Simulation summary

- Ca4Rh3H12 in Im-3m, F substituting for H (1-fold site), 1 in 24: r2SCAN meta-GGA (remark: doubtful) density of states within about 0.4 eV of the Fermi level 0.137 states/eV per atom
- tetragonal Ca<sub>2</sub>Pt<sub>7</sub>CuP<sub>3</sub> in I-4m2, tetragonal, neutral vacancy on the platinum sublattice (site 2 of 4), 26 atoms per supercell, pure elements as reference: SOGGA (remark: doubtful: it includes the strain energy of another functional's geometry) formation energy 1.82 eV
- tetragonal VN (vanadium nitride) in I4<sub>1</sub>md, tetragonal, (110) surface, film 7.5 angstroms in thickness: HISS calculated band gap 1.07 eV; vs experiment: bulk VN (NaCl type, Fm-3m): band gap 0 eV (a metal, no gap)
- (110)-oriented tetragonal ScTiO surface in P4/nmm, tetragonal, film 8.9 angstroms in thickness: SevenNet-l3i5 (machine-learned potential) surface energy 0.65 J/m2
- (010)-oriented monoclinic MgCdSe<sub>2</sub> surface in Cm, monoclinic, film 8.5 angstroms in thickness: HSE06 hybrid DFT ionization energy 6.61 eV
- tetragonal InGa<sub>4</sub>P<sub>5</sub> in I-4, tetragonal, substitutional mercury impurity at the gallium site, substituted fraction x = 1/12: optB88-vdW calculated widest gap near the Fermi level 1.312 eV, calculated gap between filled and empty levels 0.000 eV
- tetragonal Sc<sub>5</sub>Ir<sub>4</sub>Ga in P4/mmm, tetragonal, neutral scandium-on-iridium antisite (site 1 of 2), supercell of 40 atoms: SOGGA11 (remark: doubtful) net spin moment of the cell 0.232 μB, largest spin moment on one atom 0.099 μB
- rhombohedral HfSc<sub>3</sub>Zn<sub>2</sub>Al<sub>6</sub> in R3m, rhombohedral: PET-OMAD-S (machine-learned potential) formation energy -0.46 eV/atom
- trigonal Sc<sub>3</sub>Pd<sub>2</sub>NiSn<sub>3</sub> in P31m, trigonal, substitutional antimony impurity at the tin site, substituted fraction x = 1/9: OFR2 density of states within about 0.4 eV of the Fermi level 0.395 states/eV per atom
- CuAgSn8 in C222: WC density of states within about 0.4 eV of the Fermi level 0.455 states/eV per atom
- MgZrZn2 in Fm-3m: r2SCAN+D3(BJ) density of states within about 0.2 eV of the Fermi level 0.292 states/eV per atom, mean Fermi velocity 5.973 10⁵ m/s
- tetragonal La<sub>2</sub>Ni<sub>4</sub>GeP<sub>3</sub> in P-4m2, tetragonal, substitutional silicon impurity at the germanium site, substituted fraction x = 1/4: MACE-MPA-0 (machine-learned potential) substitution energy -0.32 eV
- Ti2CSb in R-3m, (11-20) surface, 6.4 Å film: r2SCAN meta-GGA surface energy 1.69 J/m2
- orthorhombic Cs<sub>2</sub>LiSb in Cmcm, orthorhombic: DFT (PBEsol) bulk modulus 13 GPa
- tetragonal HfTaV<sub>2</sub>Ge<sub>2</sub> in P4mm, tetragonal: HSE06 hybrid DFT density of states within about 0.4 eV of the Fermi level 0.300 states/eV per atom
- tetragonal MoCoNi<sub>2</sub> in I4/mmm, tetragonal, neutral hydrogen interstitial defect, 36 atoms per supercell, pure elements as reference: r2SCAN+rVV10 (remark: doubtful: it includes the strain energy of another functional's geometry) formation energy 0.04 eV
- (11-20)-oriented 3R-copper aluminum oxide surface, film 5.7 angstroms in thickness: r2SCAN-L ionization energy 4.70 eV
- (100)-oriented tetragonal Co<sub>3</sub>Ag<sub>2</sub>Cu<sub>2</sub> surface in I4mm, tetragonal, film 4.0 angstroms in thickness: DFT (PBEsol) density of states within about 0.2 eV of the Fermi level 0.893 states/eV per atom, spin polarisation near the Fermi level -59.69 %, largest spin moment on one atom 1.917 μB
- monoclinic Cd<sub>2</sub>Si<sub>2</sub>PAs<sub>3</sub> in C2, monoclinic, substitutional gold impurity at the cadmium site, substituted fraction x = 1/8: r2SCAN+SOC calculated widest gap near the Fermi level 1.144 eV, calculated gap between filled and empty levels 0.000 eV
- Ru3CoAgAl5 in Cm, Ir substituting for Ru (next to 1 Ag, 7 Al, 2 Co and 4 Ru), 1 in 9: PET-OMat-S (machine-learned potential) substitution energy -0.43 eV
- tetragonal Ru<sub>2</sub>CoAl<sub>3</sub> in P4/mmm, tetragonal: DFT-LDA (remark: doubtful: it includes the strain energy of another functional's geometry) formation energy -0.65 eV/atom
- orthorhombic LiZnCl<sub>3</sub> in Cmc2<sub>1</sub>, orthorhombic, substitutional copper impurity at the zinc site, substituted fraction x = 1/6: BEEF-vdW net spin moment of the cell 1 μB, largest spin moment on one atom 0.506 μB
- monoclinic nickel tungstate, substitutional iron impurity at the nickel site, substituted fraction x = 1/4: PBEsol+DMFT largest lasting moment of a d shell in the paramagnet 3.723 μB, largest instantaneous moment of a d shell 3.764 μB
- monoclinic Y<sub>3</sub>Ga<sub>2</sub>Sn<sub>2</sub> in C2/m, monoclinic: HSE06 hybrid DFT calculated band gap 0.00 eV